First-principles data

Formula & Symmetry & Case & Functional & Remark & Result \\
\hline
amorphous SiO$_{2}$ surface carrying 4.1 × 10¹⁴ OH/cm² & - & band of the Si-O stretch of OH bonded to Si (mixed with the motion of the slab's own bonds; 3 modes per cell), 1.5 nm² cell & HSE06-D3(BJ) & not checked against measurements; one small patch, and a learned potential made the glass & infrared intensity per cell for polarization perpendicular to the surface 63 km/mol \\
C & Fd-3m & interstitial N, in its lowest form at each charge & HSE06 & - & lowest principal elastic dipole moment at charge +1 and E$_{F}$ = E$_{v}$ (positive sign: defect expands the lattice) 8.3 eV; P$_{2}$ (principal elastic dipole components ordered P$_{1}$ ≤ P$_{2}$ ≤ P$_{3}$, positive = expansive), q = +1, E$_{F}$ = E$_{VBM}$ 20.5 eV; P$_{max}$(q = +1, E$_{F}$ = E$_{VBM}$), largest eigenvalue of the elastic dipole tensor (positive = expansion) 56.0 eV \\
SiO$_{2}$/Si(110) structure after nitridation & - & mean line of the regular Si atoms inside the amorphous SiO2 in a stack & PBEsol ΔSCF on HSE06 geometries & one small model of the interface; includes this model's interface dipole & Si 2p XPS peak position in binding energy (Si VBM at zero, calibrated to one measured peak) 103.23 eV \\
clean W(110) & - & reaction [C2H5O]* + Hf(MeCp)2Me(OMe) → Me* + [C2H5O]Hf(MeCp)2(OMe) (Hf(MeCp)2Me(OMe) = methoxo(methyl)bis(methylcyclopentadienyl)hafnium) at a full inhibitor layer of ethanol (bound by EtOH → C2H5O* + ½ H2; 6.7 per nm²), 1.48 nm² cell, gas at 10 Pa & transition-state theory on rev-vdW-DF2//r2SCAN+rVV10 & not checked against measurements; a higher saddle may lie on the way; an inhibitor lifts off the surface, over an unknown barrier; from a constrained structure, not a true saddle; includes a rearrangement of the surface; the separated products may be too high; the top may be a constrained point on the way into the layer; with estimated vibrations & common logarithm of the net per-site reaction rate in s⁻¹ at 150 °C, competition from other reactions ignored -32.1; common logarithm of the net per-site reaction rate in s⁻¹ at 250 °C, competition from other reactions ignored -27.0; common logarithm of the net per-site reaction rate in s⁻¹ at 350 °C, competition from other reactions ignored -23.5 \\
an adlayer of SiF on Si-terminated Mo3Si(110) & - & 1.35 nm² cell & rev-vdW-DF2 & at best metastable in rev-vdW-DF2 & work function Φ at 12.6 nm⁻² 6.45 eV; q$_{Bader}$ per adsorbate (average, 12.6 nm⁻²) -0.02 e; work function Φ at 13.3 nm⁻² 6.53 eV; q$_{Bader}$ per adsorbate (average, 13.3 nm⁻²) -0.02 e \\
zinc-blende SiGe & F-43m & vacancy of Si next to interstitial H, an ordered alloy, charge -1, C3v symmetry & r²SCAN & the ground state's spin is unsure; another spin is lower in r2SCAN & H-Ge bond distance at the defect in the 64-site cell with one k-point 1.538 Å; total spin moment m$_{spin}$ 2 Bohr magnetons \\
Al$_{2}$O$_{3}$ in the amorphous state & - & reaction Al-O + HF → Al-F + H-O of one molecule with one Al-O bond, at one 1.88 Å bond picked for a low transition state, with the attacked Al bonded to 5 O, and the leaving O to 3 Al at angles of 94° and 131° to the bond, with the molecule beside it, before it reacts & r2SCAN+rVV10 & a learned potential made the glass; other bonds change too & Al–O distance (attacked atom to leaving atom) 2.00 Å; distance between the attacked Al and the F of the molecule 2.79 Å; d(F_molecule–H_transferred) 1.03 Å; distance between the leaving O and the transferred H 1.44 Å \\
nitrogen substituting for oxygen in amorphous indium zinc oxide with In:Zn = 1:3 & - & at an O site originally bonded to In at 2.08 Å, In at 2.11 Å, Zn at 2.15 Å, In at 2.35 Å, Fermi level at the conduction band minimum, against ½N2 and ½O2 & DD-PBE0 & a learned potential made the glass; not checked against measurements, and a related check on crystals missed; a single hole may be bound too weakly; one site in one model & formation energy in charge state 0 4.36 eV \\